First-principles data

When Si occupying one C site near the interface between (1-100)-oriented 4H-SiC and its SiO2 overlayer (in 4H-SiC, 1.0 Å from interface 2, site coordinated by 4 Si) is calculated with DFT-HSE06 (remark: one site in one model; this method missed its lab check), the isotropic Si-29 hyperfine coupling of the atom with the most spin (charge state +1) is -21.1 MHz.
When a Si vacancy defect near the (111) Si/SiO2 interface (8.0 Å into the Si from interface 1, at a site bonded to 4 Si) is calculated with DFT-HSE06 (remark: one site in one model; this method missed its lab check), the isotropic Si-29 hyperfine coupling of the atom with the most spin (charge state +1) is -247.5 MHz.
We ran DFT-HSE06 on interstitial H near the SiO2/Si0.75Ge0.25(110) interface, with Si0.75Ge0.25 strained to match Si (0.2 Å inside the Si0.75Ge0.25 from interface no. 1, bonded to 1 Si for the +1 charge state, to 1 Si for the -1 charge state) (remark: one site in one model; its rebonding leaves an atom further out short of a bond; this method missed its lab check) and found that its isotropic Si-29 hyperfine coupling of the atom with the most spin (charge state 0) is -356.3 MHz.
When a Si vacancy with added 3 H near the interface of pseudomorphic Si0.75Ge0.25 on Si(001) (3.4 Å into the Si from interface 1) is calculated with DFT-HSE06 (remark: one site in one model; this method missed its lab check), the isotropic Si-29 hyperfine coupling of the atom with the most spin (charge state 0) is -284.1 MHz.